Computed values

## In2GaAs3 (space group I-4m2)
HSE06 results
calculated minimum direct band gap: 0.59 eV
calculated band gap with SOC: 0.46 eV